crystal	symmetry	case	method	remark	result
Ni2Co5Rh(100) slab	Pmmn	10.1 Å film	vdW-DF2	-	density of states within about 0.2 eV of the Fermi level 0.948 states/eV per atom; spin polarisation near the Fermi level -64.14 %; largest spin moment on one atom 1.784 μB
SrZn	-	(001) film, about 12 Å thick, with Si for the outermost Zn	optB88-vdW	doubtful: the cells may differ in a second way, such as a distortion that only some of them made, so their differences needn't come from the stated change	density of states within about 0.2 eV of the Fermi level 0.750 states/eV per atom
Ni2PtRh(100) slab	I-4m2	3.6 Å film	optB88-vdW	-	density of states within about 0.2 eV of the Fermi level 1.834 states/eV per atom; largest spin moment on one atom 0.816 μB
YbHgSn	P63mc	(11-20) surface, 4.8 Å film	DFT (r2SCAN)	doubtful: the cells may differ in a second way, such as a distortion that only some of them made, so their differences needn't come from the stated change	density of states within about 0.2 eV of the Fermi level 0.579 states/eV per atom
Co3Fe4(0001) slab	R-3m	17.0 Å film	v2-sregTM	doubtful	density of states within about 0.2 eV of the Fermi level 0.556 states/eV per atom; spin polarisation near the Fermi level -41.68 %
VSnSSe3	Pm	-	r²SCAN+D3(BJ)	-	density of states within about 0.2 eV of the Fermi level 0.392 states/eV per atom; spin polarisation near the Fermi level 61.61 %; largest spin moment on one atom 1.345 μB
MoNb2Hf(110) slab	P4/mmm	6.8 Å film	hybrid DFT (HSE06)	-	density of states within about 0.2 eV of the Fermi level 0.830 states/eV per atom
Pt3SrBa3(11-20) slab	R-3	9.3 Å film	DFT (PBEsol)	-	density of states within about 0.2 eV of the Fermi level 0.550 states/eV per atom
CoIrTa	P63/mmc	-	hybrid DFT (HSE06)	-	density of states within about 0.2 eV of the Fermi level 0.495 states/eV per atom
IrCu	P4/nmm	(110) surface, 7.7 Å film	DFT (PBEsol)	-	density of states within about 0.2 eV of the Fermi level 1.107 states/eV per atom
Cu7Ag2(110) slab	Immm	4.2 Å film	r²SCAN+SOC	doubtful	density of states within about 0.2 eV of the Fermi level 0.316 states/eV per atom
V5Si	Cmmm	(010) surface, 18.3 Å film	DFT (r2SCAN)	-	density of states within about 0.2 eV of the Fermi level 0.970 states/eV per atom
Zn5Ag2Rh	I4/mmm	-	DFT (r2SCAN)	-	density of states within about 0.2 eV of the Fermi level 0.282 states/eV per atom
Cr4W(110) slab	I4/m	9.2 Å film	DFT (PBEsol)	-	density of states within about 0.2 eV of the Fermi level 0.787 states/eV per atom
Sr2MgZn	-	(110) film, about 14 Å thick (on the ordered crystal's own axes)	vdW-DF3-opt1	-	density of states within about 0.2 eV of the Fermi level 0.830 states/eV per atom
Sc6AsS5(010) slab	C2/m	5.5 Å film	hybrid DFT (HSE06)	-	density of states within about 0.2 eV of the Fermi level 0.348 states/eV per atom
Cr8N(100) slab	P42/mnm	16.5 Å film	DFT (LDA)	-	density of states within about 0.2 eV of the Fermi level 1.019 states/eV per atom
Rh (rhodium)	-	(0001) film, about 13 Å thick, with Pd for the outermost Rh	EV93	-	density of states within about 0.2 eV of the Fermi level 1.772 states/eV per atom
Ca3Mg4	P63/m	(10-10) surface, 8.1 Å film	DFT (r2SCAN)	-	density of states within about 0.2 eV of the Fermi level 0.812 states/eV per atom
Ba2LaAu	P4mm	(110) surface, 13.8 Å film	WC	-	density of states within about 0.2 eV of the Fermi level 1.298 states/eV per atom
AlLuSi(110) slab	Cmcm	14.7 Å film	optB88-vdW	-	density of states within about 0.2 eV of the Fermi level 0.417 states/eV per atom
L12 Ru3Nb	Pm-3m	-	r²SCAN+D3(BJ)	-	density of states within about 0.2 eV of the Fermi level 1.014 states/eV per atom; mean Fermi velocity 5.228 10⁵ m/s
CoHfSi(001) slab	Pnma	3.5 Å film	DFT (r2SCAN)	-	density of states within about 0.2 eV of the Fermi level 0.797 states/eV per atom
IrLa3	-	(100) film, about 11 Å thick	vdW-DF-C09	-	density of states within about 0.2 eV of the Fermi level 1.264 states/eV per atom